Computed values

Formula; Symmetry; Functional; Modulus of rigidity [GPa]; Young modulus [GPa]
V₂TiO₇; C2; r2SCAN+U; 43; 102